Y2GeSiO7 [Cm], ε_biax = -0.5% in the (010) plane; LDA; theoretical min. direct gap 4.246 eV
BiYH2O4 [Pm]; r²SCAN; CBM effective mass 0.51 m₀
Hf2ZrMoN4 [P3m1], +1% biaxial strain in the (0001) plane; PET-OMat-S (machine-learned potential); elastic strain energy 2.522 meV atom⁻¹; average in-plane stress (σxx + σyy)/2 (tensile > 0) 3.377 GPa
NiCoSi2 [P21], cell parameters taken from RuNiSi2; PBE; DOS within ~0.2 eV of EF 0.469 states/eV per atom